Relaxed structures from a DFT study of Hf on In's site next to interstitial O in In2O3 (Ia-3)

They can include metastable forms and reference structures, such as a clean host or a free molecule. Learned potentials proposed many of the starting structures, and made any amorphous part.

A periodic cell (HfIn63O97, charge +2, net moment 1 μB), relaxed in HSE06:
161
Lattice="-10.1395 0 10.1395 -10.1395 0 -10.1395 0 -10.1395 -10.1395" pbc="T T T"
O -8.998 -9.105 -16.711
O -11.719 -8.936 -16.327
In -10.17 -7.608 -15.522
In -7.586 -9.805 -15.174
O -13.643 -8.941 -14.098
O -9.023 -8.563 -14.006
O -11.262 -6.621 -14.003
O -6.262 -9.016 -13.641
In -9.793 -10.132 -12.668
In -4.725 -10.138 -12.678
In -12.659 -7.606 -12.691
In -7.607 -7.597 -12.665
In -10.484 -5.065 -12.669
O -11.327 -9.017 -11.706
O -8.953 -6.176 -11.698
O -14.07 -8.6 -11.374
O -3.96 -8.577 -11.338
O -6.184 -6.629 -11.339
O -11.258 -3.505 -11.333
O -8.571 -8.936 -11.248
O -11.727 -6.275 -11.226
In -10.13 -7.599 -10.476
In -12.641 -9.815 -10.156
In -12.659 -4.726 -10.151
In -2.542 -9.789 -10.145
In -7.603 -5.407 -10.136
In -15.167 -7.703 -9.887
In -5.073 -7.603 -9.798
In -10.121 -2.539 -9.808
O -6.627 -8.955 -9.02
O -16.772 -8.877 -9.037
O -3.511 -6.266 -9.019
O -13.8 -6.215 -8.991
O -8.575 -3.864 -9.021
O -11.689 -1.186 -9.046
O -11.267 -8.566 -8.948
O -1.099 -8.56 -8.937
O -9.025 -6.629 -8.936
O -14.068 -3.496 -8.865
O -16.405 -5.269 -8.816
O -14.013 -9.011 -8.59
O -3.865 -9.03 -8.575
O -6.268 -6.188 -8.575
O -11.35 -3.959 -8.57
O -8.937 -1.094 -8.581
O -16.322 -6.267 -7.98
In -15.544 -10.135 -7.588
In -5.406 -10.133 -7.609
In -17.934 -7.781 -7.609
In -12.665 -7.625 -7.607
In -7.601 -7.603 -7.604
In -2.545 -7.595 -7.6
In -9.789 -5.067 -7.6
In -4.737 -5.066 -7.604
In -12.613 -2.466 -7.603
In -7.606 -2.523 -7.598
In -10.506 -0.008 -7.615
Hf -14.677 -4.929 -7.488
O -8.946 -9.023 -6.641
O -11.353 -6.187 -6.65
O -1.191 -6.184 -6.629
O -16.288 -3.973 -6.643
O -6.274 -3.95 -6.637
O -14.011 -1.123 -6.626
O -16.348 -8.559 -6.283
O -6.186 -8.58 -6.258
O -14.088 -6.551 -6.283
O -3.959 -6.626 -6.253
O -9.03 -3.5 -6.26
O -11.242 -1.549 -6.254
O -11.713 -8.946 -6.188
O -18.722 -6.3 -6.222
O -8.576 -6.265 -6.171
O -13.58 -3.857 -6.157
O -3.51 -3.87 -6.185
O -6.629 -1.186 -6.18
In -10.129 -7.616 -5.417
In -15.226 -2.466 -5.37
In -5.068 -2.536 -5.414
In -7.611 -9.801 -5.078
In -2.547 -5.401 -5.066
In -17.752 -4.753 -5.066
In -7.605 -4.728 -5.059
In -12.661 -0.329 -5.056
In -12.623 -5.437 -5.022
In -15.222 -7.603 -4.734
In -5.069 -7.603 -4.724
In -10.128 -2.529 -4.719
O -13.654 -8.937 -3.977
O -16.774 -6.264 -3.963
O -11.708 -3.865 -3.958
O -8.576 -1.187 -3.953
O -9.024 -8.595 -3.879
O -11.251 -6.658 -3.877
O -6.637 -6.27 -3.907
O -1.571 -3.873 -3.947
O -16.331 -3.511 -3.9
O -6.179 -3.508 -3.882
O -14.079 -1.562 -3.866
O -3.956 -1.567 -3.867
O -6.257 -9.035 -3.503
O -14.017 -6.189 -3.523
O -3.881 -6.18 -3.48
O -19.088 -3.966 -3.519
O -8.948 -3.951 -3.491
O -11.33 -1.115 -3.499
In -10.526 -5.058 -2.561
In -7.597 -2.501 -2.562
In -12.687 -7.617 -2.536
In -7.596 -7.648 -2.542
In -15.549 -5.069 -2.533
In -5.413 -5.064 -2.527
In -17.746 -2.543 -2.542
In -12.667 -2.53 -2.52
In -2.535 -2.53 -2.532
In -14.862 -0.018 -2.549
O -9.017 -6.246 -1.674
O -11.343 -9.039 -1.573
O -14.013 -3.954 -1.572
O -16.4 -1.118 -1.571
O -6.261 -1.104 -1.562
O -3.893 -3.951 -1.509
O -6.659 -3.851 -1.164
O -11.254 -3.51 -1.191
O -19.161 -1.572 -1.206
O -9.026 -1.557 -1.195
O -8.573 -8.954 -1.113
O -6.243 -6.613 -1.076
O -11.717 -6.268 -1.121
O -16.775 -3.871 -1.122
O -13.64 -1.196 -1.11
O -3.505 -1.203 -1.103
In -10.165 -7.633 -0.367
In -15.211 -2.534 -0.339
In -5.073 -2.522 -0.344
In -7.85 -5.303 -0.242
In -12.685 -4.731 0.004
In -17.74 -0.351 -0.015
In -7.606 -0.337 -0.003
In -10.164 -2.508 0.339
O -8.954 -6.625 1.134
O -8.619 -3.857 1.09
O -11.706 -1.19 1.126
O -14.103 -3.501 1.195
O -6.177 -1.591 1.197
O -16.322 -1.524 1.194
O -11.342 -3.959 1.567
O -8.941 -1.107 1.566
In -9.805 -5.073 2.528
In -12.678 -2.542 2.539
In -7.611 -2.523 2.522
In -10.48 -0.003 2.542
O -14.005 -1.106 3.505
O -8.968 -3.528 3.864
O -11.24 -1.579 3.873
O -6.639 -1.204 3.941
In -12.67 -0.351 5.074
In -10.133 -2.545 5.407
O -8.567 -1.209 6.173
O -11.334 -1.121 6.631
In -9.799 -0.016 7.594

A periodic cell (HfIn63O97, charge +1), relaxed in HSE06:
161
Lattice="-10.1395 0 10.1395 -10.1395 0 -10.1395 0 -10.1395 -10.1395" pbc="T T T"
O -8.975 -9.068 -16.736
O -11.714 -8.938 -16.326
In -10.159 -7.603 -15.533
In -7.589 -9.8 -15.187
O -13.644 -8.938 -14.088
O -9.023 -8.564 -14.009
O -11.263 -6.626 -14.01
O -6.261 -9.017 -13.639
In -9.797 -10.129 -12.671
In -4.725 -10.138 -12.675
In -12.67 -7.599 -12.677
In -7.602 -7.601 -12.668
In -10.48 -5.067 -12.676
O -11.334 -9.018 -11.705
O -8.944 -6.178 -11.704
O -14.085 -8.575 -11.342
O -3.955 -8.576 -11.337
O -6.18 -6.633 -11.336
O -11.251 -3.5 -11.336
O -8.571 -8.936 -11.25
O -11.706 -6.267 -11.246
In -10.131 -7.601 -10.481
In -12.661 -9.797 -10.143
In -2.538 -9.791 -10.145
In -7.601 -5.412 -10.137
In -12.646 -4.721 -10.148
In -15.196 -7.648 -9.824
In -5.071 -7.608 -9.797
In -10.124 -2.535 -9.8
O -6.628 -8.959 -9.022
O -16.789 -8.936 -9.027
O -3.511 -6.269 -9.022
O -13.67 -6.212 -8.991
O -8.57 -3.872 -9.023
O -11.693 -1.182 -9.035
O -11.255 -8.569 -8.947
O -1.101 -8.558 -8.941
O -9.023 -6.634 -8.94
O -16.303 -5.217 -8.926
O -14.066 -3.49 -8.874
O -14.014 -9.005 -8.574
O -3.867 -9.032 -8.574
O -6.266 -6.194 -8.574
O -11.332 -3.946 -8.569
O -8.943 -1.108 -8.575
O -16.187 -6.429 -8.151
In -17.857 -7.709 -7.594
In -12.657 -7.61 -7.608
In -7.601 -7.608 -7.605
In -2.541 -7.599 -7.603
In -9.787 -5.068 -7.602
In -4.733 -5.07 -7.605
Hf -14.758 -4.975 -7.556
In -12.628 -2.483 -7.596
In -7.603 -2.531 -7.601
In -10.493 0.001 -7.611
O -8.944 -9.023 -6.637
O -11.338 -6.182 -6.638
O -1.194 -6.183 -6.637
O -16.32 -3.982 -6.601
O -6.27 -3.957 -6.641
O -14.011 -1.116 -6.621
O -16.331 -8.576 -6.266
O -6.183 -8.584 -6.262
O -14.093 -6.553 -6.283
O -3.958 -6.632 -6.257
O -9.028 -3.502 -6.263
O -11.244 -1.549 -6.255
O -11.708 -8.942 -6.187
O -18.728 -6.281 -6.202
O -8.571 -6.265 -6.178
O -13.619 -3.868 -6.184
O -3.508 -3.874 -6.185
O -6.633 -1.193 -6.181
In -10.13 -7.609 -5.413
In -15.219 -2.489 -5.375
In -5.068 -2.537 -5.417
In -7.607 -9.806 -5.079
In -2.543 -5.406 -5.069
In -17.746 -4.744 -5.067
In -7.603 -4.728 -5.064
In -12.667 -0.327 -5.056
In -12.642 -5.42 -5.041
In -15.214 -7.598 -4.737
In -5.072 -7.604 -4.725
In -10.133 -2.529 -4.723
O -13.649 -8.936 -3.971
O -16.772 -6.264 -3.959
O -11.714 -3.862 -3.96
O -1.569 -3.873 -3.951
O -8.578 -1.184 -3.96
O -9.023 -8.588 -3.879
O -11.254 -6.644 -3.877
O -6.638 -6.27 -3.93
O -16.327 -3.503 -3.876
O -6.179 -3.508 -3.891
O -14.086 -1.556 -3.863
O -3.955 -1.565 -3.87
O -6.26 -9.038 -3.509
O -14.015 -6.185 -3.517
O -3.881 -6.179 -3.489
O -19.086 -3.96 -3.516
O -8.951 -3.948 -3.502
O -11.332 -1.112 -3.501
In -10.514 -5.056 -2.554
In -7.599 -2.501 -2.568
In -12.681 -7.61 -2.536
In -7.596 -7.638 -2.538
In -15.55 -5.069 -2.533
In -5.418 -5.074 -2.526
In -17.745 -2.54 -2.537
In -12.672 -2.525 -2.523
In -2.536 -2.532 -2.534
In -14.865 -0.002 -2.532
O -11.34 -9.031 -1.571
O -8.995 -6.217 -1.64
O -14.014 -3.952 -1.57
O -16.403 -1.116 -1.567
O -6.261 -1.102 -1.561
O -3.884 -3.958 -1.522
O -6.659 -3.841 -1.189
O -11.261 -3.503 -1.196
O -19.162 -1.57 -1.201
O -9.03 -1.553 -1.202
O -8.581 -8.953 -1.116
O -6.232 -6.647 -1.136
O -11.713 -6.264 -1.118
O -16.776 -3.875 -1.117
O -13.643 -1.189 -1.107
O -3.506 -1.204 -1.105
In -10.149 -7.618 -0.358
In -15.213 -2.536 -0.341
In -5.075 -2.542 -0.344
In -7.771 -5.314 -0.177
In -12.684 -4.729 0.003
In -17.744 -0.351 -0.006
In -7.608 -0.344 -0.002
In -10.167 -2.505 0.336
O -8.645 -3.843 1.082
O -11.711 -1.187 1.124
O -8.956 -6.62 1.153
O -14.104 -3.505 1.194
O -16.323 -1.554 1.196
O -6.178 -1.596 1.194
O -11.354 -3.959 1.568
O -8.937 -1.107 1.568
In -9.804 -5.068 2.524
In -7.6 -2.557 2.512
In -12.68 -2.54 2.537
In -15.551 -0.001 2.54
In -10.476 -0.002 2.539
In -5.41 -0.005 2.531
O -14.01 -1.11 3.503
O -8.986 -3.52 3.864
O -11.246 -1.573 3.873
O -6.639 -1.212 3.939
In -12.672 -0.347 5.07
In -10.133 -2.541 5.405
O -8.57 -1.204 6.177
O -11.334 -1.118 6.632
In -9.799 -0.009 7.597

A periodic cell (HfIn63O97, charge -1), relaxed in HSE06:
161
Lattice="-10.1395 0 10.1395 -10.1395 0 -10.1395 0 -10.1395 -10.1395" pbc="T T T"
In -10.467 -10.119 -17.758
O -8.947 -9.045 -16.749
O -11.702 -8.936 -16.323
In -10.146 -7.603 -15.539
In -7.588 -9.809 -15.19
O -13.645 -8.934 -14.081
O -9.028 -8.574 -14.005
O -11.268 -6.633 -14.008
O -6.261 -9.032 -13.614
In -14.869 -10.133 -12.663
In -9.813 -10.128 -12.675
In -12.689 -7.589 -12.661
In -7.599 -7.609 -12.668
In -10.486 -5.064 -12.68
O -11.346 -9.012 -11.704
O -8.946 -6.177 -11.71
O -14.101 -8.567 -11.321
O -3.951 -8.572 -11.33
O -6.18 -6.633 -11.333
O -11.701 -6.257 -11.252
O -11.244 -3.492 -11.344
O -8.582 -8.929 -11.25
In -10.139 -7.598 -10.48
In -12.674 -9.785 -10.133
In -2.534 -9.805 -10.149
In -7.596 -5.418 -10.14
In -12.626 -4.698 -10.143
In -15.227 -7.644 -9.762
In -5.068 -7.607 -9.795
In -10.116 -2.533 -9.795
O -16.791 -9.012 -9.014
O -6.641 -8.901 -9.03
O -3.507 -6.266 -9.026
O -13.659 -6.19 -9.014
O -8.546 -3.877 -9.038
O -11.664 -1.164 -9.027
O -11.262 -8.558 -8.941
O -1.094 -8.544 -8.946
O -9.021 -6.636 -8.947
O -13.889 -3.44 -8.915
O -14.006 -9.022 -8.561
O -3.859 -9.021 -8.568
O -6.262 -6.183 -8.573
O -11.261 -3.942 -8.569
O -8.933 -1.118 -8.573
O -16.235 -6.473 -8.289
Hf -14.955 -4.941 -7.765
In -5.399 -10.129 -7.593
In -17.758 -7.659 -7.564
In -12.694 -7.583 -7.595
In -7.601 -7.606 -7.606
In -2.532 -7.599 -7.608
In -9.775 -5.077 -7.606
In -4.724 -5.072 -7.613
In -12.603 -2.5 -7.575
In -7.595 -2.546 -7.614
O -6.265 -3.971 -6.668
O -8.942 -9.026 -6.634
O -11.333 -6.185 -6.639
O -1.203 -6.181 -6.633
O -13.992 -1.1 -6.605
O -16.355 -4.042 -6.485
O -6.185 -8.586 -6.255
O -14.125 -6.577 -6.293
O -3.96 -6.641 -6.259
O -13.684 -3.888 -6.253
O -9.024 -3.504 -6.283
O -11.228 -1.538 -6.257
O -11.707 -8.946 -6.191
O -16.314 -8.638 -6.218
O -18.742 -6.28 -6.161
O -8.568 -6.272 -6.186
O -3.505 -3.88 -6.19
O -6.64 -1.214 -6.19
In -10.143 -7.609 -5.411
In -15.212 -2.524 -5.381
In -5.063 -2.537 -5.436
In -7.599 -9.825 -5.084
In -12.702 -5.408 -5.093
In -2.543 -5.41 -5.069
In -7.603 -4.724 -5.086
In -12.673 -0.324 -5.059
In -17.763 -4.743 -5.046
In -15.201 -7.601 -4.742
In -5.079 -7.606 -4.72
In -10.154 -2.548 -4.739
O -13.646 -8.947 -3.952
O -6.644 -6.274 -3.951
O -11.743 -3.871 -3.979
O -1.574 -3.871 -3.954
O -6.191 -3.496 -3.958
O -8.603 -1.186 -3.985
O -9.017 -8.577 -3.88
O -11.266 -6.632 -3.885
O -16.779 -6.276 -3.946
O -14.096 -1.556 -3.86
O -3.953 -1.567 -3.881
O -16.321 -3.494 -3.832
O -8.985 -3.957 -3.556
O -6.268 -9.024 -3.495
O -14.019 -6.187 -3.508
O -3.887 -6.178 -3.5
O -19.094 -3.95 -3.507
O -11.345 -1.111 -3.508
In -5.438 -5.059 -2.559
In -7.632 -2.499 -2.604
In -9.798 -10.133 -2.542
In -12.674 -7.607 -2.536
In -7.608 -7.591 -2.51
In -15.554 -5.073 -2.534
In -10.482 -5.074 -2.542
In -17.744 -2.536 -2.532
In -12.68 -2.534 -2.536
In -2.56 -2.528 -2.518
In -4.733 -0.027 -2.505
O -11.327 -9.016 -1.562
O -8.951 -6.182 -1.566
O -14.018 -3.955 -1.568
O -16.401 -1.117 -1.566
O -6.282 -1.142 -1.56
O -3.906 -3.964 -1.538
O -6.769 -3.905 -1.376
O -11.268 -3.499 -1.212
O -19.161 -1.568 -1.202
O -9.055 -1.534 -1.221
O -8.572 -8.952 -1.117
O -6.193 -6.625 -1.122
O -11.709 -6.261 -1.117
O -16.777 -3.878 -1.112
O -13.642 -1.188 -1.108
O -3.519 -1.208 -1.1
In -10.108 -7.577 -0.338
In -5.179 -2.665 -0.275
In -15.211 -2.542 -0.348
In -7.532 -5.314 0.044
In -12.679 -4.727 -0.003
In -17.744 -0.36 -0.006
In -7.605 -0.325 -0.003
In -10.171 -2.504 0.323
O -6.117 -4.093 1.077
O -8.743 -3.869 1.069
O -11.712 -1.182 1.118
O -8.943 -6.618 1.198
O -14.107 -3.505 1.19
O -16.314 -1.588 1.192
O -6.148 -1.433 1.185
O -11.392 -3.963 1.574
O -8.923 -1.124 1.55
In -7.484 -2.669 2.394
In -9.813 -5.065 2.529
In -12.679 -2.538 2.531
In -15.557 -0.017 2.536
In -10.461 -0.009 2.528
O -14.008 -1.117 3.498
O -8.982 -3.513 3.847
O -11.251 -1.568 3.869
O -6.626 -1.241 3.931
In -12.671 -0.343 5.075
In -10.126 -2.539 5.386
O -8.572 -1.199 6.182
O -11.329 -1.122 6.632

A periodic cell (HfIn63O97, charge +2, net moment 1 μB), relaxed in DD-r2SCAN (23.2% exact exchange):
161
Lattice="-10.079 0 10.079 -10.079 0 -10.079 0 -10.079 -10.079" pbc="T T T"
O -8.943 -9.053 -16.609
O -11.649 -8.881 -16.227
In -10.108 -7.562 -15.428
In -7.541 -9.745 -15.084
O -13.561 -8.886 -14.016
O -8.971 -8.51 -13.919
O -11.192 -6.582 -13.917
O -6.226 -8.965 -13.559
In -9.735 -10.071 -12.591
In -4.696 -10.077 -12.601
In -12.583 -7.561 -12.614
In -7.56 -7.552 -12.588
In -10.42 -5.035 -12.592
O -11.262 -8.966 -11.635
O -8.897 -6.137 -11.627
O -13.991 -8.545 -11.307
O -3.938 -8.525 -11.272
O -6.143 -6.591 -11.272
O -11.187 -3.484 -11.266
O -8.519 -8.881 -11.177
O -11.657 -6.241 -11.155
In -10.069 -7.554 -10.412
In -12.568 -9.755 -10.094
In -2.526 -9.731 -10.084
In -7.557 -5.374 -10.074
In -12.582 -4.698 -10.089
In -15.081 -7.654 -9.825
In -5.042 -7.558 -9.739
In -10.061 -2.523 -9.748
O -6.587 -8.899 -8.968
O -16.673 -8.828 -8.987
O -3.489 -6.231 -8.967
O -8.523 -3.839 -8.968
O -11.618 -1.18 -8.994
O -11.197 -8.514 -8.892
O -1.087 -8.507 -8.88
O -8.974 -6.59 -8.879
O -13.714 -6.179 -8.941
O -16.309 -5.237 -8.777
O -13.986 -3.471 -8.812
O -13.929 -8.957 -8.538
O -3.838 -8.98 -8.522
O -6.232 -6.148 -8.522
O -11.284 -3.937 -8.515
O -8.881 -1.085 -8.528
O -16.226 -6.239 -7.951
In -5.373 -10.073 -7.563
In -17.827 -7.736 -7.567
In -12.59 -7.579 -7.561
In -7.555 -7.558 -7.558
In -2.529 -7.55 -7.554
In -9.731 -5.036 -7.553
In -4.709 -5.036 -7.557
In -12.539 -2.45 -7.557
In -7.56 -2.508 -7.551
In -10.442 -0.008 -7.568
In -15.451 -10.075 -7.544
Hf -14.592 -4.901 -7.444
O -8.89 -8.972 -6.601
O -11.288 -6.146 -6.61
O -1.185 -6.145 -6.59
O -16.2 -3.955 -6.605
O -6.238 -3.93 -6.596
O -13.926 -1.114 -6.585
O -16.249 -8.505 -6.25
O -6.146 -8.53 -6.222
O -3.938 -6.587 -6.217
O -14.006 -6.515 -6.246
O -18.607 -6.265 -6.185
O -8.978 -3.479 -6.223
O -11.172 -1.54 -6.217
O -11.643 -8.89 -6.148
O -8.525 -6.23 -6.13
O -13.504 -3.83 -6.116
O -3.487 -3.845 -6.144
O -6.589 -1.18 -6.14
In -10.069 -7.571 -5.383
In -5.037 -2.521 -5.381
In -15.134 -2.453 -5.336
In -7.565 -9.744 -5.047
In -12.548 -5.403 -4.991
In -2.531 -5.369 -5.035
In -17.647 -4.727 -5.037
In -7.559 -4.701 -5.027
In -12.585 -0.326 -5.025
In -15.132 -7.558 -4.706
In -5.039 -7.557 -4.696
In -10.067 -2.513 -4.69
O -13.572 -8.881 -3.956
O -8.973 -8.545 -3.854
O -11.183 -6.619 -3.853
O -16.674 -6.23 -3.942
O -6.597 -6.234 -3.886
O -11.639 -3.838 -3.938
O -1.561 -3.849 -3.926
O -16.23 -3.491 -3.874
O -6.138 -3.486 -3.856
O -8.524 -1.181 -3.932
O -13.996 -1.554 -3.839
O -3.934 -1.558 -3.842
O -6.222 -8.984 -3.482
O -13.931 -6.149 -3.501
O -3.855 -6.141 -3.459
O -18.971 -3.947 -3.497
O -8.891 -3.93 -3.466
O -11.263 -1.105 -3.476
In -12.612 -7.571 -2.521
In -7.55 -7.604 -2.526
In -15.455 -5.039 -2.518
In -10.464 -5.028 -2.547
In -5.379 -5.034 -2.51
In -17.64 -2.53 -2.527
In -12.59 -2.514 -2.503
In -7.55 -2.484 -2.547
In -2.52 -2.516 -2.517
In -14.773 -0.018 -2.532
O -8.965 -6.211 -1.671
O -11.277 -8.988 -1.564
O -13.926 -3.933 -1.563
O -16.304 -1.109 -1.563
O -6.225 -1.093 -1.552
O -3.866 -3.931 -1.501
O -6.617 -3.823 -1.152
O -11.183 -3.489 -1.186
O -19.048 -1.565 -1.2
O -8.973 -1.549 -1.189
O -8.522 -8.9 -1.103
O -6.207 -6.571 -1.072
O -11.648 -6.233 -1.111
O -16.675 -3.847 -1.112
O -13.559 -1.19 -1.099
O -3.483 -1.198 -1.093
In -10.104 -7.588 -0.366
In -15.12 -2.52 -0.336
In -5.042 -2.507 -0.341
In -7.809 -5.267 -0.247
In -12.609 -4.704 0.004
In -17.634 -0.351 -0.014
In -7.56 -0.335 -0.001
In -10.103 -2.491 0.337
O -8.901 -6.583 1.125
O -8.565 -3.83 1.082
O -11.638 -1.184 1.118
O -14.021 -3.48 1.191
O -6.137 -1.582 1.194
O -16.222 -1.518 1.19
O -11.275 -3.938 1.558
O -8.886 -1.098 1.558
In -9.747 -5.043 2.512
In -12.602 -2.526 2.525
In -7.567 -2.508 2.508
In -10.417 -0.002 2.527
O -13.92 -1.096 3.483
O -8.92 -3.507 3.84
O -11.17 -1.57 3.848
O -6.6 -1.2 3.922
In -12.594 -0.349 5.044
In -10.073 -2.531 5.374
O -8.516 -1.205 6.133
O -11.268 -1.113 6.592
In -9.74 -0.017 7.55

A periodic cell (HfIn63O97, charge +1), relaxed in DD-r2SCAN (23.2% exact exchange):
161
Lattice="-10.079 0 10.079 -10.079 0 -10.079 0 -10.079 -10.079" pbc="T T T"
O -8.921 -9.018 -16.634
O -11.645 -8.882 -16.226
In -10.099 -7.558 -15.44
In -7.544 -9.741 -15.097
O -13.563 -8.882 -14.006
O -8.972 -8.512 -13.922
O -11.194 -6.588 -13.923
O -6.225 -8.966 -13.558
In -9.74 -10.068 -12.595
In -12.595 -7.554 -12.601
In -7.557 -7.556 -12.592
In -10.417 -5.038 -12.599
O -11.269 -8.966 -11.634
O -8.889 -6.139 -11.633
O -14.006 -8.522 -11.275
O -3.935 -8.526 -11.271
O -6.141 -6.595 -11.27
O -11.181 -3.479 -11.27
O -8.52 -8.882 -11.179
O -11.637 -6.232 -11.175
In -10.071 -7.556 -10.417
In -12.588 -9.737 -10.081
In -2.523 -9.734 -10.084
In -7.556 -5.379 -10.076
In -12.57 -4.692 -10.087
In -15.108 -7.597 -9.765
In -5.041 -7.564 -9.739
In -10.064 -2.52 -9.742
O -16.689 -8.881 -8.978
O -6.589 -8.904 -8.971
O -3.49 -6.234 -8.972
O -8.519 -3.847 -8.971
O -11.623 -1.177 -8.984
O -11.186 -8.518 -8.89
O -1.091 -8.506 -8.885
O -8.973 -6.595 -8.884
O -13.588 -6.179 -8.94
O -16.199 -5.182 -8.889
O -13.981 -3.465 -8.822
O -13.931 -8.952 -8.522
O -3.842 -8.982 -8.523
O -6.231 -6.154 -8.522
O -11.266 -3.925 -8.515
O -8.887 -1.098 -8.523
O -16.099 -6.387 -8.101
In -17.752 -7.664 -7.551
In -12.583 -7.565 -7.561
In -7.556 -7.563 -7.559
In -2.527 -7.554 -7.558
In -9.729 -5.038 -7.556
In -4.706 -5.04 -7.56
In -7.558 -2.516 -7.555
In -10.43 0.001 -7.565
Hf -14.67 -4.946 -7.51
In -12.552 -2.467 -7.55
O -8.889 -8.972 -6.598
O -11.273 -6.142 -6.598
O -1.19 -6.144 -6.598
O -16.229 -3.962 -6.563
O -6.236 -3.936 -6.602
O -13.926 -1.106 -6.581
O -16.232 -8.523 -6.232
O -6.144 -8.534 -6.227
O -3.938 -6.593 -6.222
O -14.009 -6.517 -6.244
O -18.617 -6.247 -6.164
O -8.977 -3.48 -6.226
O -11.174 -1.539 -6.218
O -11.639 -8.887 -6.146
O -8.52 -6.231 -6.138
O -13.538 -3.84 -6.142
O -3.487 -3.849 -6.145
O -6.594 -1.187 -6.142
In -10.07 -7.564 -5.38
In -5.038 -2.521 -5.385
In -15.129 -2.475 -5.342
In -7.563 -9.75 -5.05
In -12.567 -5.386 -5.01
In -2.529 -5.374 -5.038
In -17.641 -4.718 -5.037
In -7.558 -4.7 -5.033
In -12.592 -0.325 -5.025
In -15.123 -7.554 -4.71
In -5.042 -7.56 -4.698
In -10.072 -2.513 -4.695
O -13.567 -8.881 -3.951
O -8.974 -8.539 -3.855
O -11.185 -6.605 -3.852
O -16.673 -6.23 -3.938
O -6.599 -6.236 -3.91
O -11.644 -3.835 -3.939
O -1.561 -3.849 -3.93
O -16.227 -3.484 -3.852
O -6.139 -3.487 -3.865
O -8.527 -1.178 -3.939
O -3.935 -1.557 -3.846
O -14.005 -1.547 -3.837
O -6.226 -8.988 -3.49
O -13.93 -6.146 -3.495
O -3.856 -6.14 -3.469
O -18.97 -3.941 -3.494
O -8.895 -3.927 -3.479
O -11.267 -1.102 -3.478
In -7.553 -2.484 -2.553
In -12.606 -7.565 -2.521
In -7.553 -7.594 -2.525
In -15.457 -5.039 -2.517
In -10.452 -5.026 -2.539
In -5.386 -5.044 -2.511
In -17.64 -2.526 -2.522
In -12.597 -2.509 -2.507
In -2.522 -2.518 -2.519
In -14.777 -0.001 -2.516
In -4.697 0.001 -2.52
O -11.275 -8.981 -1.562
O -8.943 -6.182 -1.635
O -13.929 -3.931 -1.561
O -16.307 -1.108 -1.559
O -6.226 -1.093 -1.552
O -3.859 -3.939 -1.515
O -6.619 -3.815 -1.178
O -11.19 -3.482 -1.19
O -19.051 -1.563 -1.196
O -8.979 -1.545 -1.197
O -8.53 -8.899 -1.107
O -6.196 -6.608 -1.134
O -11.644 -6.229 -1.108
O -16.677 -3.85 -1.107
O -13.563 -1.183 -1.097
O -3.485 -1.2 -1.095
In -10.089 -7.573 -0.357
In -15.122 -2.521 -0.338
In -5.045 -2.529 -0.341
In -7.729 -5.282 -0.179
In -12.609 -4.702 0.003
In -17.638 -0.349 -0.007
In -7.563 -0.342 -0.002
In -10.107 -2.489 0.334
O -8.905 -6.58 1.145
O -8.593 -3.819 1.073
O -11.644 -1.181 1.115
O -14.023 -3.484 1.189
O -6.139 -1.588 1.189
O -16.223 -1.546 1.191
O -11.289 -3.938 1.559
O -8.882 -1.099 1.559
In -9.747 -5.039 2.508
In -12.605 -2.524 2.522
In -7.554 -2.544 2.496
In -15.458 0 2.524
In -10.414 -0.003 2.524
In -5.378 -0.006 2.515
O -13.925 -1.1 3.481
O -8.937 -3.5 3.839
O -11.177 -1.565 3.848
O -6.601 -1.208 3.917
In -12.597 -0.345 5.04
In -10.074 -2.528 5.372
O -8.519 -1.201 6.137
O -11.269 -1.111 6.592
In -9.742 -0.011 7.552
